At the HSE06 hybrid DFT level, the C_O-Sr_Hf associate in HfZrO4 (HZO) (Pc) (polar orthorhombic phase, Hf and Zr in alternate (001) planes, charge +1, spin 1/2, on the O site with 2 Hf and 2 Zr at a mean 2.19 Å, about C1 symmetry, nucleus: Zr with 6 O at 2.03 to 2.31 Å and 1 C at 2.28 Å, 2.28 Å from the atom with the most spin) (remark: this charge is never the stable one) shows an atomic f spin population ρ_f (PAW sphere) of 0.002 electrons.